First-principles data

F-containing (21-31) twin boundary (TB) in HCP Ru, Ru-site substitution, solute areal density 1.07 nm⁻² by DFT-r2SCAN => shortest F–Ru interatomic distance 2.09 Å, Bader charge of the F solute -0.71 e, expansion normal to the boundary relative to the clean boundary -0.05 Å